Computed values

1. Mg6SiGe3 in Imma: WC (remark: doubtful: it includes the strain energy of another functional's geometry) formation energy per atom -0.16 eV/atom
2. AuBa2Pt3Sn4 in P-4m2: r2SCAN+D3(BJ)+SOC V/N 24.2 Å3/atom
3. AgF3Li2 in P-3m1: HSE calculated minimum direct band gap 4.292 eV, mh* (harmonic average over directions) 2.785 m_0
4. GaGdRh in Cmcm: PET-OMat-S (machine-learned potential) V/N 19.8 Å3/atom
5. As2GeMg2P2Si in P1, ordered P1 structure with 50% unlike-atom pairs: GGA-PBEsol E_rel (reference: C2 ordering, 67% unlike pairs) 2.893 meV/atom
6. FeV3 in Pm-3n: GGA-PBEsol bulk modulus K 234 GPa
7. HfPd7 in Fm-3m, at 4.5 GPa: HSE density of states within about 0.2 eV of the Fermi energy 0.342 states/eV per atom
8. CoGeTi in P-62m, uniaxially strained by +1.6% along [0001]: GGA-PBEsol density of states within about 0.2 eV of the Fermi energy 0.781 states/eV per atom, maximum site-projected spin moment 0.001 μB, ΔE vs. the undeformed cell 1.761 meV/atom, uniaxial stress (tension positive) 2.853 GPa
9. AsAu3Cd2O6 in C2/m: r²SCAN calculated density 9.695 g/cc, average distance from each atom to its closest neighbor 1.981 Å, lattice constant a 5.648 Å, lattice parameter b 9.852 Å, cell parameter along the c axis 6.400 Å, lattice angle β of the conventional cell 108.4 degrees
10. Al2Pu in P6/mmm: GGA-PBEsol (remark: not the ground state) V/N 19.0 Å3/atom
11. Mg2SnGe2O8 in C2/m: G0W0+BSE BSE refractive index at 589 nm 1.901
12. C6N6O3 in P21, +1.5% (001) biaxial strain: rVV10 (remark: doubtful) mh* (harmonic average over directions) 4.143 m_0
13. NbVInC in P-3m1: HSE V/N 14.5 Å3/atom
14. P3Sr in C2/m, under 3 GPa: r²SCAN maximum first-shell bond length around strontium 3.436 Å, relative volume change -5.130 %
15. Co2Ni3Pt5 in C2/m, +1.6% (001) biaxial strain: GGA-PBEsol V/N 13.1 Å3/atom
16. Ag5Ti2 in R-3m: EAM (force field) V/N 17.4 Å3/atom